First-principles data

We ran mBEEF on C16H24B2P2 (P-1) and found that its theoretical E_gap is 4.34 eV.